{"formula": "Co₃Ti₃GeSi₂", "sg": "P-6", "xc": "PET-OMat-S (machine-learned potential)", "formation enthalpy [eV atom⁻¹]": -0.73}